Simulation summary

Q: What does r2SCAN give for NaBa3O2 in Pmmn (remark: the magnetic order is undecided)?
A: The magnetization M is 0.07 μB per atom.

Q: What does r2SCAN+rVV10 give for zinc-blende BeSe?
A: The magnetization M is 0.00 μB per atom.

Task: estimate the r2SCAN result for Mg2AlTi9N12 in R3m.
Answer: magnetization M 0.00 μB per atom

Q: What does r2SCAN+U give for Cu2TiO4 in Imma?
A: The magnetization M is 0.00 μB per atom.